DFT results

PBEsol predicts that randomly placed Ti atoms on Al sites in tetragonal CuAl$_{2}$ (space group #140) (concentration 4% on the aluminum sublattice, 2.9 per 100 sites overall) has a density of states at the Fermi level of 0.36 states/(eV atom).
PBEsol gives randomly placed Cu atoms on Mo sites in cubic Mo (space group #229) (N$_{defects}$/N$_{sites}$ = 12.0/100) a density of states at the Fermi level of 0.67 states/(eV atom).
r2SCAN on PBEsol geometries gives randomly placed Co atoms on Si sites in CoSi2 (space group Fm-3m) (2.9 per 100 lattice sites, or 4% of the Si sites, begun with parallel moments) (remark: this functional tends to overestimate metals' moments) a density of states at the Fermi level of 0.35 states/(eV atom).
r2SCAN on PBEsol geometries gives randomly placed Mg atoms on Rh sites in cubic Rh (space group #225) (N$_{defects}$/N$_{sites}$ = 12.0/100) a density of states at the Fermi level of 1.1 states/(eV atom).
PBEsol predicts that randomly placed Ti atoms on Cu sites in cubic Cu (space group #225) (N$_{defects}$/N$_{sites}$ = 2.9/100) has a density of states at the Fermi level of 0.37 states/(eV atom).
LDA on PBEsol geometries gives randomly placed Sb atoms on Al sites in cubic NiAl (space group #221) (concentration 6% on the aluminum sublattice, 2.8 per 100 sites overall) a density of states at the Fermi level of 0.38 states/(eV atom).
LDA on PBEsol geometries gives amorphous W72B18N10 (melt-quenched) (remark: a learned potential made the glass) a density of states at the Fermi level of 0.51 states/(eV atom).
PBEsol gives a-Co$_{50}$Mo$_{50}$ (melt-quenched, aligned starting moments) (remark: a learned potential made the glass) a density of states at the Fermi level of 1.1 states/(eV atom).